DFT results

## α-cristobalite SiO2(101) with 4.9 NH2 per nm², etch step (*O)3Si(NH2) + HF(g) + HF(g) → (*O)2SiF(NH2) + *OH + HF(g) (HF breaking the Si-O back bond, with a second HF as the proton's relay), 1.63 nm² cell
r2SCAN+rVV10 results
remark: the surface is metastable, as it has a lower form
highest occupied level of the slab (before the step, relative to vacuum): -5.93 eV
lowest unoccupied level of the slab (before the step, relative to vacuum): -0.50 eV
highest occupied level of the slab (after the step, with any gaseous product gone, relative to vacuum): -5.98 eV
lowest unoccupied level of the slab (after the step, with any gaseous product gone, relative to vacuum): -0.68 eV